DFT results

Ru(10-10) with one Ru atom 4.6 Å below the surface replaced by B | RPBE on rescaled rev-vdW-DF2 geometries (remark: the same calculation in rev-vdW-DF2 missed its lab check on pure metals) | substitutional incorporation energy (B source: gaseous BH3 minus 3/2 H2, Ru sink: crystalline Ru) 1.09 eV